Simulation summary

Compound & Symmetry & System & Theory & Remark & Highest optical phonon frequency at Γ [1/cm] \\
\hline
SiCl$_2$F$_3$I & Cmce & P = 0.5 GPa & rVV10 & without LO-TO splitting & 960 \\
GaHg$_2$CuSe$_3$S & Cm & - & PET-OMat-S (machine-learned potential) & without LO-TO splitting & 282 \\